Relaxed structures from a DFT study of these cases:
- an In dangling bond (backed by two P and one O) with added OH near the interface of Al2O3 on In-terminated InP(001)
- an In dangling bond (backed by two P and one O) near the interface of Al2O3 on In-terminated InP(001)

They can include metastable forms and reference structures, such as a clean host or a free molecule. Learned potentials proposed many of the starting structures, and made any amorphous part.

A periodic cell (Al58H2In56O99P48), relaxed in r2SCAN:
263
Lattice="11.8136 0 0 0 11.8136 0 0.3338 0.4991 31.6408" pbc="T T T"
O 7.799 10.886 0.149
In 8.998 3.06 0.178
In 11.517 6.267 0.171
In 0.327 11.761 0.246
In 2.646 3.071 0.306
In 5.917 0.236 0.364
In 8.743 9.167 0.829
In 2.966 9.08 1.008
P 4.458 4.6 1.426
P 7.442 1.759 1.714
P 10.274 4.653 1.721
P 1.365 7.397 1.818
P 7.215 7.407 1.777
P 1.372 1.589 1.907
P 10.503 10.616 1.907
P 4.588 10.614 2.04
In 5.88 3.22 3.11
In 3.027 5.972 3.136
In 8.906 0.261 3.215
In 11.725 3.166 3.239
In 8.798 6.063 3.254
In 11.841 9.023 3.333
In 2.961 0.242 3.368
In 5.915 8.945 3.387
P 4.503 1.739 4.717
P 1.514 4.575 4.674
P 7.329 4.603 4.732
P 10.322 7.526 4.729
P 7.461 10.515 4.698
P 10.304 1.712 4.782
P 4.366 7.484 4.751
P 1.513 10.505 4.795
In 5.956 0.187 6.161
In 11.817 0.205 6.2
In 2.982 3.147 6.204
In 8.821 3.163 6.234
In 5.905 6.084 6.23
In 11.858 6.073 6.166
In 2.966 9.023 6.249
In 8.901 9.053 6.21
P 1.503 1.671 7.677
P 7.386 1.654 7.706
P 4.436 4.616 7.708
P 10.358 4.628 7.669
P 1.477 7.554 7.698
P 7.397 7.588 7.675
P 4.471 10.533 7.665
P 10.361 10.533 7.691
In 2.985 0.194 9.146
In 11.835 3.15 9.15
In 8.898 6.124 9.142
In 8.891 0.195 9.169
In 5.924 3.15 9.174
In 2.973 6.1 9.17
In 5.935 9.067 9.162
In 11.829 9.055 9.163
P 4.445 1.68 10.641
P 10.377 1.67 10.644
P 1.476 4.649 10.638
P 7.422 4.65 10.621
P 4.47 7.566 10.636
P 1.487 10.547 10.627
P 7.416 10.533 10.646
P 10.369 7.577 10.652
In 5.968 0.239 12.103
In 2.966 3.181 12.087
In 8.918 3.193 12.087
In 5.972 6.121 12.134
In 2.952 9.037 12.059
In 8.891 9.053 12.116
In 11.842 0.198 12.15
In 11.841 6.114 12.155
P 4.449 10.519 13.472
P 7.447 1.748 13.564
P 1.481 1.756 13.587
P 4.465 4.631 13.574
P 10.38 4.621 13.637
P 1.501 7.618 13.623
P 7.479 7.561 13.642
P 10.332 10.528 13.615
In 3.024 12.046 14.9
In 2.994 6.103 15.042
In 5.983 9.156 14.963
In 8.909 0.285 15.063
In 5.931 3.163 15.067
In 11.758 9.015 15.118
In 11.833 3.174 15.178
In 8.938 6.058 15.173
P 4.624 1.459 16.447
P 4.603 7.572 16.434
P 1.403 10.73 16.364
P 7.272 10.757 16.462
P 7.411 4.563 16.641
P 1.555 4.69 16.589
P 10.396 1.632 16.661
P 10.479 7.438 16.74
In 2.971 9.115 17.438
In 8.816 9.121 17.544
In 3.039 2.93 17.654
In 6.319 6.436 17.961
In 0.33 0.422 18.181
In 8.833 2.984 18.165
In 0.461 6.166 18.449
O 1.484 7.951 18.351
In 6.035 0.347 18.453
O 7.287 8.115 18.604
O 1.495 2.028 18.783
O 7.761 1.402 19.146
O 4.428 3.318 19.149
H 9.607 4.062 19.276
O 2.656 10.156 19.293
O 8.601 10.251 19.357
O 3.356 5.995 19.657
Al 1.29 9.004 19.732
O 4.296 0.686 19.753
O 5.609 10.252 19.804
O 0.674 4.602 19.904
Al 7.118 9.305 19.919
Al 4.574 4.826 19.989
O 6.054 5.825 19.967
O 11.394 9.352 19.976
O 11.521 11.795 20.109
Al 1.091 2.923 20.236
Al 10.075 10.672 20.323
Al 3.95 10.849 20.312
O 11.703 6.958 20.621
Al 4.351 2.235 20.74
Al 7.929 1.427 20.958
O 11.377 2.479 21.007
O 6.22 2.186 21.125
Al 3.053 6.812 21.13
O 2.236 8.334 21.086
O 2.566 2.939 21.222
O 9.495 0.465 21.336
Al 0.411 5.506 21.388
O 7.13 8.248 21.388
Al 6.17 6.726 21.532
Al 10.937 8.351 21.491
O 4.721 4.024 21.581
O 9.543 9.562 21.608
O 8.499 3.073 21.695
Al 11.342 0.81 21.796
O 3.15 10.655 21.974
Al 10.225 3.272 22.134
Al 6.663 3.689 22.12
O 2.076 5.655 22.123
O 4.506 6.92 22.127
O 7.268 11.967 22.148
O 4.238 1.18 22.341
O 10.891 4.902 22.396
O 1.208 0.918 22.547
Al 3.033 4.084 22.583
O 6.888 5.455 22.552
O 9.834 7.402 22.63
Al 2.128 9.264 22.611
Al 8.443 8.589 22.683
O 0.31 9.077 22.671
Al 5.913 1.086 22.813
Al 8.915 11.541 23.02
Al 2.819 12.135 22.995
O 10.811 11.488 23.216
O 10.932 2.323 23.456
O 6.455 2.696 23.573
Al 10.216 6.038 23.645
O 1.578 3.737 23.764
O 2.855 8.119 23.777
O 4.114 4.763 23.861
O 8.517 10.003 23.866
Al 0.994 2.053 23.953
Al 3.791 6.581 23.962
O 7.587 7.726 24.03
Al 11.741 10.244 23.976
O 8.769 1.132 24.174
Al 7.197 6.039 24.246
O 1.762 10.356 24.223
O 8.902 5.212 24.447
O 2.755 1.237 24.54
O 6.083 0.46 24.587
O 11.688 6.379 24.594
Al 7.264 1.766 24.815
O 5.289 6.867 24.845
Al 1.148 5.118 24.869
Al 10.243 1.666 25.108
Al 2.381 8.998 25.242
Al 8.153 8.98 25.3
O 12.03 1.44 25.412
Al 5.014 4.571 25.363
O 6.752 4.783 25.416
O 2.584 5.976 25.378
O 10.975 9.594 25.42
O 6.343 9.593 25.581
O 9.427 7.618 25.762
Al 8.485 4.158 25.904
Al 11.344 7.789 25.873
Al 3.676 1.412 26.043
O 10.183 3.344 25.996
Al 5.396 8.185 26.045
O 4.603 2.977 26.105
Al 6.049 11.263 26.052
O 7.787 2.531 26.256
O 1.227 8.345 26.379
O 3.717 8.779 26.35
O 9.718 0.499 26.51
O 1.023 4.307 26.458
O 4.538 11.831 26.755
O 8.578 9.755 26.908
Al 10.253 10.547 26.899
Al 0.734 0.999 26.993
O 4.507 5.353 26.983
Al 2.618 5.13 27.125
O 11.084 6.565 27.205
Al 9.317 6.677 27.246
O 6.57 7.475 27.228
O 2.373 1.476 27.291
Al 11.4 3.623 27.26
O 12.053 11.2 27.252
O 8.641 5.078 27.445
O 6.917 12.121 27.378
Al 8.409 1.306 27.599
Al 2.593 8.12 27.744
Al 4.831 3.675 27.855
O 11.566 2.028 28.074
O 1.927 6.457 28.102
Al 5.562 6.352 28.248
O 3.094 3.841 28.336
Al 7.664 8.898 28.272
O 10.802 9.468 28.448
O 4.157 7.569 28.52
Al 5.377 12.202 28.515
O 4.876 2.111 28.603
O 6.167 4.646 28.631
Al 12.089 6.172 28.562
O 6.088 9.7 28.616
O 8.844 7.512 28.67
O 8.601 2.7 28.755
O 11.676 4.468 28.839
Al 0.41 10.398 28.785
Al 3.061 1.996 28.884
Al 7.896 4.271 28.908
O 2.004 9.564 28.852
O 9.21 12.145 29.063
Al 10.654 1.263 29.429
O 3.662 12.008 29.366
Al 5.168 8.578 29.564
Al 10.02 8.417 29.698
O 11.506 7.166 29.812
O 8.471 9.579 29.804
O 6.116 7.109 29.917
O 11.826 11.767 29.912
Al 3.009 10.543 29.986
Al 8.018 11.255 30.036
O 6.433 12.06 29.974
O 1.914 2.361 30.223
Al 0.565 3.542 30.212
O 8.126 4.83 30.616
O 10.934 2.502 30.74
O 4.166 9.405 30.701
H 4.031 1.329 31.047
O 1.234 4.775 31.272
O 10.32 8.403 31.458
O 2.105 10.842 31.46
O 4.488 1.996 31.588
In 6.752 6.167 31.62

A periodic cell (Al58H2In56O99P48), relaxed in r2SCAN:
263
Lattice="11.8136 0 0 0 11.8136 0 0.3338 0.4991 31.6408" pbc="T T T"
In 0.497 0.146 0.043
O 7.807 10.829 0.117
In 8.95 3.027 0.153
In 11.457 6.28 0.161
In 2.607 3.335 0.339
In 5.953 0.042 0.365
In 8.868 9.217 0.879
In 2.897 9.077 0.984
P 4.492 4.718 1.476
P 7.352 1.743 1.669
P 10.242 4.633 1.701
P 1.317 7.398 1.825
P 7.276 7.471 1.774
P 10.607 10.764 1.823
P 1.455 1.679 1.874
P 4.506 10.632 2.031
In 5.863 3.248 3.116
In 8.918 0.281 3.166
In 11.745 3.19 3.221
In 3.021 6.044 3.18
In 8.813 6.081 3.256
In 11.816 9.104 3.294
In 2.945 0.312 3.398
In 5.93 8.987 3.358
P 10.3 1.744 4.749
P 4.509 1.776 4.738
P 1.51 4.611 4.679
P 7.332 4.625 4.723
P 10.329 7.575 4.708
P 7.466 10.558 4.673
P 4.379 7.554 4.754
P 1.508 10.542 4.787
In 5.972 0.219 6.163
In 11.804 0.239 6.189
In 2.973 3.184 6.215
In 8.834 3.193 6.225
In 5.907 6.116 6.22
In 11.858 6.121 6.161
In 8.895 9.082 6.195
In 2.968 9.077 6.256
P 1.493 1.698 7.672
P 7.399 1.688 7.702
P 4.438 4.652 7.703
P 10.362 4.665 7.66
P 1.483 7.593 7.693
P 7.398 7.617 7.666
P 4.479 10.573 7.668
P 10.355 10.56 7.679
In 2.983 0.227 9.147
In 11.832 3.182 9.147
In 8.898 6.153 9.139
In 8.894 0.221 9.17
In 5.928 3.181 9.169
In 2.973 6.132 9.169
In 5.936 9.094 9.161
In 11.826 9.086 9.159
P 4.447 1.71 10.636
P 10.379 1.697 10.642
P 1.478 4.676 10.633
P 7.424 4.677 10.618
P 4.472 7.593 10.635
P 10.37 7.604 10.648
P 1.487 10.574 10.624
P 7.418 10.557 10.643
In 5.967 0.263 12.102
In 2.966 3.206 12.088
In 8.917 3.216 12.089
In 5.972 6.144 12.137
In 2.95 9.06 12.059
In 8.892 9.076 12.118
In 11.842 0.223 12.152
In 11.84 6.136 12.155
P 4.45 10.539 13.469
P 1.484 1.777 13.587
P 7.447 1.767 13.563
P 10.381 4.64 13.636
P 4.466 4.652 13.575
P 1.501 7.638 13.621
P 7.481 7.582 13.641
P 10.334 10.55 13.616
In 3.023 0.249 14.904
In 2.991 6.12 15.045
In 5.983 9.175 14.964
In 8.906 0.303 15.068
In 5.929 3.179 15.07
In 11.757 9.032 15.122
In 11.831 3.19 15.182
In 8.94 6.077 15.176
P 4.627 1.469 16.447
P 4.604 7.588 16.432
P 1.405 10.741 16.368
P 7.274 10.771 16.467
P 7.415 4.574 16.639
P 1.556 4.703 16.591
P 10.399 1.643 16.666
P 10.484 7.45 16.742
In 2.971 9.125 17.445
In 8.818 9.13 17.546
In 3.035 2.935 17.652
In 6.316 6.444 17.96
In 0.327 0.42 18.193
In 8.834 2.991 18.172
O 1.486 7.957 18.354
In 6.032 0.352 18.466
In 0.473 6.167 18.466
O 7.287 8.123 18.598
O 1.492 2.029 18.777
O 7.772 1.398 19.144
O 4.426 3.309 19.145
H 9.601 4.074 19.28
O 2.659 10.157 19.303
O 8.608 10.25 19.363
O 3.344 5.98 19.655
Al 1.294 9.007 19.739
O 4.292 0.68 19.757
O 5.612 10.252 19.809
O 0.669 4.59 19.907
Al 7.121 9.305 19.922
Al 4.57 4.816 19.986
O 6.044 5.824 19.958
O 11.397 9.341 19.981
O 11.538 11.784 20.124
Al 1.089 2.912 20.237
Al 10.085 10.665 20.334
Al 3.952 10.845 20.327
O 11.7 6.941 20.622
Al 4.346 2.227 20.745
Al 7.939 1.411 20.957
O 11.381 2.464 21.013
O 6.221 2.165 21.117
Al 3.047 6.8 21.13
O 2.236 8.325 21.089
O 2.564 2.926 21.221
O 9.507 0.448 21.342
Al 0.403 5.489 21.395
O 7.13 8.234 21.381
Al 6.166 6.715 21.53
Al 10.938 8.336 21.495
O 4.722 4.007 21.572
O 9.544 9.545 21.609
O 8.504 3.053 21.694
Al 11.354 0.803 21.826
O 3.16 10.641 21.993
Al 10.228 3.248 22.147
Al 6.66 3.667 22.114
O 2.071 5.642 22.123
O 4.501 6.912 22.123
O 7.273 11.945 22.13
O 4.234 1.17 22.351
O 10.887 4.881 22.404
O 6.883 5.434 22.538
O 1.221 0.899 22.574
Al 3.023 4.067 22.584
O 9.837 7.383 22.634
Al 2.132 9.25 22.619
Al 8.442 8.565 22.677
O 0.313 9.058 22.673
Al 5.916 1.063 22.8
Al 8.916 11.518 23.017
Al 2.829 12.117 23.031
O 10.813 11.465 23.229
O 10.947 2.283 23.457
O 6.459 2.671 23.562
Al 10.211 6.017 23.654
O 1.579 3.718 23.772
O 4.107 4.755 23.841
O 2.849 8.099 23.785
O 8.509 9.978 23.86
Al 1.017 2.028 23.991
Al 3.774 6.56 23.958
O 7.573 7.696 24.015
Al 11.744 10.219 23.982
O 8.777 1.116 24.16
Al 7.192 6.005 24.233
O 1.763 10.334 24.233
O 8.889 5.181 24.437
O 6.105 0.421 24.556
O 2.748 1.215 24.584
O 11.688 6.347 24.601
Al 7.268 1.735 24.797
Al 1.154 5.09 24.889
O 5.273 6.824 24.852
Al 10.252 1.633 25.112
Al 8.143 8.948 25.287
Al 2.375 8.974 25.254
Al 4.983 4.587 25.363
O 6.732 4.759 25.409
O 2.59 5.943 25.395
O 10.969 9.561 25.416
O 12.042 1.457 25.462
O 6.33 9.549 25.567
O 9.416 7.58 25.742
Al 8.46 4.125 25.893
Al 11.337 7.762 25.872
O 10.158 3.321 25.979
Al 5.381 8.149 26.043
Al 6.038 11.228 26.012
Al 3.646 1.405 26.12
O 4.538 2.995 26.084
O 7.761 2.498 26.249
O 1.219 8.312 26.383
O 3.708 8.736 26.363
O 9.697 0.465 26.491
O 1.025 4.269 26.477
O 4.527 11.777 26.711
O 8.566 9.713 26.893
Al 10.244 10.525 26.884
Al 0.773 0.996 27.048
O 4.489 5.334 27.005
Al 11.378 3.582 27.239
Al 2.612 5.072 27.175
O 11.069 6.537 27.196
Al 9.304 6.643 27.23
O 6.538 7.453 27.244
O 12.054 11.189 27.241
O 2.398 1.474 27.408
O 8.615 5.049 27.432
O 6.917 12.048 27.355
Al 8.379 1.275 27.581
Al 2.576 8.078 27.75
Al 4.817 3.634 27.833
O 11.507 2 28.068
O 1.905 6.418 28.117
Al 7.638 8.861 28.248
Al 5.533 6.32 28.266
O 3.12 3.821 28.437
O 10.795 9.431 28.415
O 4.951 2.039 28.476
O 4.134 7.538 28.548
Al 5.375 12.12 28.474
Al 12.062 6.135 28.557
O 6.069 9.691 28.626
O 6.138 4.614 28.655
O 8.824 7.474 28.653
O 8.544 2.668 28.754
O 11.619 4.439 28.817
O 1.992 9.526 28.848
Al 0.398 10.367 28.766
Al 7.873 4.25 28.896
O 9.177 12.112 29.03
Al 3.173 1.965 29.128
O 3.72 11.935 29.343
Al 10.617 1.216 29.413
Al 5.155 8.555 29.568
Al 9.995 8.4 29.669
O 11.468 7.134 29.8
O 8.459 9.541 29.766
O 6.114 7.097 29.919
O 11.754 11.702 29.896
Al 3.022 10.507 29.959
Al 8.012 11.206 29.995
O 6.434 12.046 29.97
O 1.67 2.161 30.183
Al 0.496 3.484 30.165
H 4.978 2.903 30.52
O 8.109 4.828 30.607
O 10.851 2.475 30.73
O 4.156 9.367 30.719
O 4.148 2.53 30.841
O 1.192 4.75 31.191
O 10.311 8.402 31.435
O 2.095 10.844 31.41
In 6.81 6.226 31.625

A periodic cell (Al58H2In56O99P48), relaxed in r2SCAN:
263
Lattice="11.8136 0 0 0 11.8136 0 0.3338 0.4991 31.6408" pbc="T T T"
In 0.463 0.089 0.12
O 7.787 10.912 0.148
In 9.001 3.058 0.156
In 11.478 6.374 0.185
In 5.876 0.272 0.338
In 2.747 3.153 0.293
In 8.818 9.267 0.875
In 2.961 9.115 1.01
P 4.503 4.693 1.475
P 7.447 1.768 1.704
P 10.307 4.666 1.681
P 1.368 7.432 1.831
P 7.286 7.466 1.76
P 1.494 1.639 1.883
P 10.6 10.743 1.857
P 4.583 10.663 2.022
In 5.922 3.262 3.104
In 8.955 0.309 3.197
In 11.804 3.205 3.197
In 3.059 6.038 3.161
In 8.842 6.09 3.238
In 0.036 9.102 3.31
In 2.994 0.276 3.407
In 5.963 9 3.352
P 4.545 1.784 4.723
P 1.547 4.621 4.674
P 7.37 4.643 4.725
P 4.409 7.56 4.743
P 10.353 7.574 4.708
P 7.5 10.565 4.68
P 10.359 1.77 4.752
P 1.533 10.542 4.805
In 5.995 0.225 6.157
In 11.837 0.252 6.196
In 3.009 3.184 6.202
In 8.867 3.202 6.218
In 0.069 6.12 6.155
In 5.934 6.128 6.213
In 8.922 9.086 6.196
In 2.997 9.068 6.256
P 1.528 1.708 7.674
P 7.427 1.694 7.694
P 4.466 4.658 7.696
P 10.388 4.67 7.663
P 1.505 7.59 7.693
P 7.422 7.624 7.668
P 4.503 10.576 7.665
P 10.382 10.568 7.678
In 3.006 0.227 9.143
In 11.856 3.183 9.145
In 8.918 6.155 9.136
In 8.913 0.223 9.163
In 5.95 3.183 9.158
In 2.994 6.128 9.164
In 5.956 9.097 9.157
In 11.847 9.087 9.153
P 4.468 1.713 10.631
P 10.397 1.699 10.637
P 1.497 4.677 10.634
P 7.441 4.678 10.615
P 4.489 7.594 10.63
P 10.388 7.607 10.645
P 1.505 10.576 10.621
P 7.435 10.561 10.64
In 11.854 0.22 12.145
In 5.98 0.261 12.096
In 2.981 3.202 12.082
In 8.93 3.213 12.082
In 5.983 6.142 12.129
In 11.853 6.136 12.148
In 2.962 9.056 12.053
In 8.903 9.074 12.111
P 4.46 10.538 13.463
P 1.494 1.775 13.582
P 7.457 1.766 13.559
P 10.39 4.641 13.63
P 4.476 4.651 13.571
P 1.511 7.636 13.618
P 7.489 7.58 13.637
P 10.343 10.548 13.611
In 3.028 0.242 14.895
In 2.996 6.114 15.039
In 5.983 9.166 14.957
In 8.91 0.296 15.058
In 5.935 3.175 15.063
In 11.76 9.026 15.114
In 11.835 3.187 15.17
In 8.944 6.072 15.169
P 4.627 1.469 16.441
P 4.604 7.58 16.432
P 1.409 10.735 16.359
P 7.273 10.764 16.457
P 7.417 4.569 16.636
P 1.556 4.697 16.586
P 10.396 1.643 16.655
P 10.483 7.446 16.737
In 2.964 9.113 17.441
In 8.807 9.117 17.537
In 3.028 2.927 17.647
In 6.311 6.429 17.96
In 0.319 0.417 18.171
In 8.828 2.983 18.165
In 6.025 0.342 18.447
O 1.476 7.949 18.351
In 0.462 6.159 18.455
O 7.282 8.107 18.598
O 1.486 2.021 18.776
O 7.754 1.397 19.138
O 4.412 3.309 19.148
H 9.594 4.056 19.285
O 2.644 10.148 19.297
O 8.588 10.242 19.353
O 4.285 0.673 19.747
O 3.33 5.98 19.662
Al 1.281 8.997 19.735
O 5.597 10.238 19.801
O 0.659 4.586 19.904
Al 7.106 9.292 19.916
Al 4.555 4.815 19.99
O 6.032 5.817 19.964
O 11.384 9.335 19.979
O 11.505 11.78 20.095
Al 1.077 2.907 20.232
Al 10.063 10.652 20.318
Al 3.941 10.837 20.313
O 11.687 6.937 20.619
Al 4.336 2.223 20.733
Al 7.918 1.412 20.949
O 11.362 2.461 21.002
O 6.206 2.171 21.117
Al 3.033 6.795 21.138
O 2.222 8.319 21.09
O 2.55 2.92 21.221
O 9.482 0.445 21.329
Al 0.391 5.486 21.39
O 7.11 8.229 21.382
Al 6.15 6.709 21.535
Al 10.92 8.329 21.489
O 4.703 4.008 21.58
O 9.524 9.539 21.6
O 8.483 3.055 21.691
Al 11.325 0.788 21.786
O 3.136 10.637 21.977
Al 10.208 3.252 22.13
Al 6.645 3.671 22.116
O 2.057 5.635 22.129
O 4.486 6.895 22.135
O 7.255 11.947 22.131
O 4.225 1.163 22.33
O 10.868 4.882 22.395
O 1.189 0.897 22.537
Al 3.012 4.061 22.584
O 6.865 5.434 22.551
O 9.816 7.379 22.63
Al 2.112 9.244 22.618
Al 8.423 8.563 22.676
O 0.292 9.05 22.67
Al 5.901 1.066 22.799
Al 8.899 11.516 23.009
Al 2.803 12.124 22.979
O 10.794 11.461 23.206
O 10.912 2.303 23.453
O 6.437 2.675 23.567
Al 10.187 6.011 23.646
O 1.553 3.714 23.761
O 2.831 8.09 23.783
Al 0.967 2.031 23.944
O 4.09 4.728 23.873
O 8.492 9.978 23.857
Al 3.763 6.549 23.973
O 7.562 7.699 24.021
Al 11.718 10.214 23.974
O 8.754 1.106 24.164
Al 7.161 6.013 24.25
O 1.735 10.324 24.231
O 8.87 5.186 24.448
O 2.732 1.22 24.524
O 6.076 0.433 24.566
O 11.658 6.345 24.602
Al 7.251 1.741 24.802
Al 1.124 5.09 24.874
O 5.263 6.836 24.854
Al 10.22 1.645 25.106
Al 2.348 8.964 25.249
Al 8.125 8.952 25.289
O 12.007 1.414 25.403
Al 4.982 4.532 25.381
O 6.719 4.756 25.423
O 2.559 5.945 25.388
O 10.943 9.559 25.411
O 6.312 9.562 25.567
O 9.394 7.589 25.765
Al 8.456 4.135 25.909
Al 11.311 7.754 25.878
Al 3.644 1.376 26.029
O 10.156 3.323 26
Al 5.362 8.162 26.046
Al 6.037 11.238 26.027
O 4.576 2.935 26.131
O 7.765 2.503 26.247
O 1.193 8.305 26.383
O 3.682 8.743 26.36
O 9.692 0.474 26.506
O 1.002 4.267 26.459
O 4.523 11.806 26.722
O 8.54 9.735 26.892
Al 10.222 10.52 26.883
Al 0.706 0.963 26.982
O 4.461 5.303 27.003
Al 2.578 5.078 27.149
O 11.048 6.53 27.216
O 6.525 7.452 27.235
O 12.034 11.16 27.229
O 2.349 1.432 27.279
Al 11.376 3.592 27.262
Al 9.281 6.657 27.255
O 8.597 5.06 27.449
O 6.894 12.088 27.368
Al 8.38 1.286 27.599
Al 2.557 8.073 27.747
Al 4.782 3.628 27.878
O 11.535 1.992 28.06
O 1.887 6.414 28.114
Al 5.524 6.32 28.257
Al 7.616 8.893 28.257
O 3.05 3.772 28.375
O 10.764 9.446 28.426
O 4.12 7.528 28.532
Al 5.351 12.109 28.497
Al 12.048 6.139 28.58
O 6.022 9.697 28.586
O 4.858 2.062 28.659
O 6.118 4.611 28.654
O 8.799 7.506 28.668
O 8.534 2.682 28.758
O 11.665 4.428 28.846
Al 0.383 10.361 28.767
Al 3.023 1.87 28.903
Al 7.857 4.259 28.916
O 1.962 9.501 28.856
O 9.188 12.138 29.062
O 3.637 11.909 29.277
Al 10.648 1.224 29.426
Al 5.137 8.553 29.554
Al 9.966 8.429 29.687
O 11.436 7.131 29.82
O 8.418 9.579 29.779
O 6.103 7.1 29.909
O 11.808 11.725 29.887
Al 2.987 10.486 29.968
Al 8 11.254 30.044
O 6.404 12.035 29.969
O 1.839 2.198 30.216
Al 0.595 3.497 30.198
H 4.963 2.375 30.413
O 8.12 4.841 30.611
O 10.939 2.474 30.734
O 4.145 9.366 30.706
O 1.332 4.711 31.226
O 4.767 2.368 31.373
O 10.334 8.492 31.434
O 2.099 10.833 31.434
In 6.78 6.21 31.626
